Computed values

gas-phase protolysis SiH3N(CH3)2 + HCOOH → SiH2(N(CH3)2)(OCHO) + H2; PW6B95-D3(BJ)//ωB97X-D3(BJ); ΔH_rxn at 298 K -100.3 kJ/mol
aqueous cleavage of the Ge-Si bond of Ge(OSiH3)(SiH3)2-SiH3 (a cluster model of SiGe under its native oxide) by HF, 3 further explicit waters, etchant at 1 mol/L, direct path with no adduct; LC-ωPBE-D3(BJ)/SMD//B3LYP-D4 (remark: this method missed its lab check; the change with temperature is unreliable; ωB97M-V's barriers for Ge and SiGe are far above those from measured etch rates); decadic logarithm of the Eyring–Polanyi rate per bond in s⁻¹ at 80 °C with etchant at 1 mol dm⁻³ -12.6
gas-phase reaction Ti(OEt)4 + H2 → TiH(OEt)3 + EtOH; CCSD(T)//PBE0-D3(BJ) (remark: not checked against measurements; the saddle lies below the separated products); one-step activation enthalpy at 298 K relative to the separated reactants 139.3 kJ/mol
amorphous indium zinc oxide (1:2 In:Zn) with one O replaced by N, at an O site originally bonded to Zn at 1.95 Å, Zn at 2.03 Å, In at 2.12 Å, In at 2.51 Å, Fermi level at the conduction band minimum, against ½N2 and ½O2; DD-PBE0 (remark: a learned potential made the glass; not checked against measurements, and a related check on crystals missed; a single hole may be bound too weakly; one site in one model); formation energy at charge 0 4.66 eV